First-principles data

Calculations on BeAl2SiO6 [P-1] with r²SCAN yield an incompressibility of 212 GPa.

Calculations on ZrTl3 [I4/mmm] with r2SCAN+rVV10 yield an incompressibility of 71 GPa.

With r²SCAN, we obtain for NbWC₂ [P6̄m2] an incompressibility of 331 GPa.

With GGA-PBEsol, we obtain for Sc₇MoN₈ [P4/mmm] an incompressibility of 230 GPa.

With r²SCAN, we obtain for FePdSi [P6̄2m] an incompressibility of 168 GPa.

With r²SCAN, we obtain for Zr₆TiN₆H₂ [R3m] an incompressibility of 233 GPa.

With r²SCAN, we obtain for Dy₂PS [R3̄m] an incompressibility of 97 GPa.

Calculations on NaSb [Pnma] with r²SCAN yield an incompressibility of 17 GPa.

Calculations on Li₃NiIr₅Zn [Amm2] with r²SCAN yield an incompressibility of 193 GPa.

Calculations on FrH [Pm3̄m] with r²SCAN yield an incompressibility of 14 GPa.

With r2SCAN+rVV10, we obtain for ordered Cd₀.₃₇₅Zn₀.₆₂₅Br₂ [C2] an incompressibility of 14 GPa.

With r²SCAN, we obtain for PON [Cc] an incompressibility of 58 GPa. Experimentally, PON (cristobalite-type, I-42d) has a bulk modulus of 80 GPa (298 K, rough Birch-Murnaghan fit to all P-V data, including above the 12-20 GPa transition, synchrotron X-ray diffraction compression).